{"compound": "MgO", "space_group": "Fm-3m", "system": "Li on Mg's site next to Ti on Mg's site, charge 0, spin 1/2, about Cs symmetry, nucleus: O with 1 Ti at 2.05 Å, 4 Mg at 2.06 to 2.11 Å and 1 Li at 2.21 Å, 2.05 Å from the atom with the most spin", "method": "r²SCAN on HSE06 geometries", "quadrupole coupling eQVzz/h of ¹⁷O [MHz]": -0.89, "net spin on the atom (in its Voronoi cell) [electrons]": 0.031}
{"compound": "Hf(NH)F(ads) → HfF(ads) + NH(ads) on mixed-terminated (Hf/N) HfN(100)", "method": "harmonic transition-state theory on RPBE//rev-vdW-DF2", "remark": "the saddle has no imaginary mode on a rigid slab", "log10 of the forward rate constant in s⁻¹ (200 °C)": -14.4, "log10 of the forward rate constant in s⁻¹ (300 °C)": -9.6, "log10 of the forward rate constant in s⁻¹ (400 °C)": -6.2, "log10 of the backward rate constant in s⁻¹ (300 °C, per site at unit coverages)": 5.4}
{"compound": "non-crystalline In–Ga–Zn oxide with [In]:[Ga]:[Zn] = 1:1:2", "system": "O atom (bonded to 1 In, 1 Ga and 2 Zn; 3.68 Å from the defect) at an O vacancy holding two H (charge +2; as one H on metal and a hydroxyl; the missing O was bonded to 1 Ga and 2 Zn; nearest metals Ga at 1.9 Å, Zn at 2.0 Å, Zn at 2.5 Å, Ga at 3.3 Å and Zn at 3.4 Å)", "method": "LAK on r²SCAN geometries", "remark": "such values missed their lab check; a learned potential made the glass", "quadrupole coupling C_Q of ¹⁷O [MHz]": 1.96}
{"compound": "diamond (carbon)", "system": "Cuᵢ center, neutral, 1 unpaired electron, 1e20 defects/cm³", "method": "PBEsol (partly with r²SCAN force constants) + T-matrix and Boltzmann transport", "remark": "the same calculation in r2SCAN missed its lab check; leaves out scattering by the defect's spin or reorientation; rough, as its electronic state depends on the k-points; the force constants are rough", "lattice thermal conductivity at 300 K (with only the defect's force-constant change, as if it had no mass) [W/(m K)]": 560}
{"compound": "a free-standing (001) film of 6 cation layers cut from monoclinic (P21/c) Hf0.5Zr0.5O2", "system": "Hf and Zr in alternate planes, 2×1 cell, bare, doped with 1 Ba for Hf and 1 O vacancy per 53 Å² cell, dopants in the outermost cation layer at the face with the lower vacuum level before doping", "method": "LDA on r²SCAN+rVV10 geometries", "remark": "the same calculation in r2SCAN+rVV10 missed its lab check; includes a lasting rearrangement of the host", "segregation energy from the film's middle (negative if favorable) [eV per Ba]": -3.368}
{"compound": "loss of one H atom from a ligand of adsorbed Mo(acac)2 yielding Mo(CH₃C(O)CHC(CH₂)O)(acac)* and H* on Mo(111)", "system": "acac: acetylacetonate", "method": "RPBE//rev-vdW-DF2", "activation barrier from the adsorbed reactant [eV]": 0.52}
{"compound": "amorphous In-Ga-Zn oxide (In:Ga:Zn = 3:1:1)", "system": "O atom (bonded to 4 In; 3.14 Å from the defect) at an O vacancy (charge 0; the missing O was bonded to 1 In and 2 Ga; nearest metals In at 1.5 Å, Ga at 1.6 Å, Ga at 2.4 Å, Zn at 2.7 Å and In at 3.4 Å)", "method": "LAK on r²SCAN geometries", "remark": "such values missed their lab check; a learned potential made the glass", "quadrupole coupling C_Q of ¹⁷O [MHz]": 1.31}
{"compound": "cubic rhodium", "space_group": "Fm3̄m", "system": "step edge parallel to [11̄2] between (110) terraces, unreconstructed, one layer high", "method": "RPBE on rescaled PBEsol geometries", "remark": "not checked against measurements; not converged with the slab's thickness or the k-mesh; not resolved from the numerical error", "step-step repulsion coefficient A (in an energy per length of A/w² for terraces of width w) [meV Å]": 142}